First-principles data

compound & space group & case & theory & remark & result \\
\hline
Co₇RuTa₄ & P2/m & under biaxial strain of +1.2% in the (001) plane & DFT-PBEsol & - & longest distance from Co to its first shell of neighbours 2.887 Å; strain normal to the (001) plane -1.109 % \\
Li₇Zn & Fm3̄m & - & AM05 & without LO-TO splitting & highest zone-center phonon frequency 436 cm⁻¹ \\
Ga₂Zn₄N & I4₁/amd & - & PET-MAD-S 1.6 (machine-learned potential) & - & formation energy 0.22 eV per atom \\
Mn5Fe & Amm2 & - & RPA@r2SCAN & - & formation energy 0.04 eV per atom \\
CAsF5N2OSe2 & P21/c & on the lattice of CAsF5N2OS2 & HISS & - & calculated smallest direct gap 3.507 eV \\
GaCo₄Mn₃ & I4/mmm & - & DFT-PBEsol & - & net magnetic moment 1.50 μB per atom \\
WNb₂Hf₂C₅ & R3m & - & MACE-MPA-0 (machine-learned potential) & - & volume 11.6 Å³ per atom \\
Mn2IrCo2PdGa2 & P-4m2 & +2.4% biaxial strain in the (001) plane & DFT-PBEsol & - & volume 12.9 Å³ per atom \\
CdCO₃ (cadmium carbonate) & R3̄c & lattice fixed to that of ZnCO₃ & vdW-DF2 & - & hole mass (harmonic mean over directions) 1.540 m_e \\
CdLi₂GeSe₂Te₂ & Ama2 & - & DFT-r2SCAN & - & volume 28.5 Å³ per atom \\
BaNiPb2 & Cmcm & -0.5% uniaxial strain along [100] & DFT-r2SCAN & - & lattice constant a 4.930 Å; lattice constant b 18.93 Å; lattice constant c 4.843 Å; density 8.969 g/cm³; mean distance to the nearest neighbour 2.870 Å; shortest distance from Ba to its first shell of neighbours 3.613 Å \\
NiBa₂F₆ & I4/mmm & - & DFT-r2SCAN & - & formation energy -3.57 eV per atom \\
Ta₅S₈ & C2/m & at 6 GPa & rev-vdW-DF2 & - & density of states within about 0.4 eV of the Fermi level 0.339 states/eV per atom \\
M'-type lutetium tantalate & - & under biaxial strain of -1.5% in the (010) plane & HLE17 & - & hole mass (harmonic mean over directions) 2.705 m_e \\
Ni₉Co₂Fe & P4/mmm & at 4 GPa & DFT-HSE06 & - & volume 11.0 Å³ per atom \\
β-magnesium molybdate & - & +4.5% [100] uniaxial strain, lateral dimensions fixed & DFT-r2SCAN & - & mean electron effective mass 3.40 electron masses \\